Formula  Case  Theory  Highest power factor over relaxation time (300 K) [×10¹⁰ W/(m K² s)]  Highest power factor over relaxation time (600 K) [×10¹⁰ W/(m K² s)]  Highest power factor over relaxation time (900 K) [×10¹⁰ W/(m K² s)]
alpha-gallium germanium telluride  electrons  HSE06 with spin–orbit coupling  16  40  64